Crystal & Space group & System & Functional & Result \\
\hline
Sr2Ni2As2N & C2/m & +2% uniaxial strain along [001], other dimensions held & r²SCAN & density of states within about 0.2 eV of the Fermi level 0.589 states/eV per atom; energy relative to the unstrained cell 2.904 meV/atom; uniaxial stress, positive in tension 2.347 GPa \\
Ru$_{3}$WGe$_{4}$ & #146 & - & r²SCAN & density of states within about 0.2 eV of the Fermi level 0.636 states/eV per atom \\
Co$_{3}$Ni$_{3}$Ge$_{2}$Si$_{2}$ & #8 & - & vdW-DF3-opt1 & density of states within about 0.2 eV of the Fermi level 0.752 states/eV per atom \\
La$_{6}$C$_{2}$BiSb & #225 & - & HSE & density of states within about 0.2 eV of the Fermi level 0.595 states/eV per atom; shear modulus (Hill average) 43.39 GPa; Young's modulus (Hill average) 107.0 GPa; elastic constant C11 141.0 GPa; elastic constant C12 29.46 GPa; elastic constant C44 36.66 GPa \\